diamond (C), substitutional W, charge -1, 1 unpaired electron, no free-carrier scattering, 1e20 defects/cm³ | HSE06 (partly with r2SCAN force constants) + T-matrix and Boltzmann transport (remark: the same calculation in r2SCAN missed its lab check on dopants that give free carriers; leaves out scattering by the defect's spin or reorientation; rough, as its electronic state depends on the k-points; the force constants are rough) | κ_L reduction at 300 K 85 % | 1/κ_defective − 1/κ_pristine at 300 K 2.1 m K/kW